Computed values

Within DFT-PBEsol, BaYZn₂Ge₂ (space group P3̄m1) is found to have a B_0 of 63 GPa.